Computed values

WC gives ordered YSc0.5In0.25Ga0.25N2 (Cm) (remark: doubtful: it includes the strain energy of another functional's geometry) a mixing enthalpy with respect to C2/m Y2ScInN4 and C2/m Y2ScGaN4 of 3.105 meV atom⁻¹.